Computed values

Nb4V2C3N3 (P3m1) / PBEsol / density of states within about 0.4 eV of the Fermi energy: 0.505 states/eV per atom
Ti2NbVO8 (Immm) / PBEsol / density of states within about 0.4 eV of the Fermi energy: 0.362 states/eV per atom / spin polarisation near the Fermi level: 72.66 % / maximum spin magnetic moment on a single atom: 1.196 μB
TaTiSi2 (Pm), pressurized to 5 GPa / PBEsol / density of states within about 0.4 eV of the Fermi energy: 0.529 states/eV per atom
CrHfN2 (P-6), lattice fixed to that of HfMoN2 / PBEsol (remark: doubtful) / density of states within about 0.4 eV of the Fermi energy: 0.519 states/eV per atom
Ge5C7 (Cm), -2.25% (010) biaxial strain, out-of-plane dimension fixed / r²SCAN / density of states within about 0.4 eV of the Fermi energy: 0.125 states/eV per atom / strain-induced change in total energy: 7.253 meV per atom / half-trace of the in-plane stress tensor (compression negative): -5.245 GPa
Al3CuNiCo (Cmcm), pressurized to 6 GPa / r²SCAN / density of states within about 0.4 eV of the Fermi energy: 0.450 states/eV per atom
Ni2FeMo (Pmmm), ε_biax = +3% in the (001) plane / LDA / density of states within about 0.4 eV of the Fermi energy: 1.075 states/eV per atom / maximum spin magnetic moment on a single atom: 2.047 μB
Mo2W5N7 (P-6m2), pressurized to 6 GPa / r²SCAN / density of states within about 0.4 eV of the Fermi energy: 0.504 states/eV per atom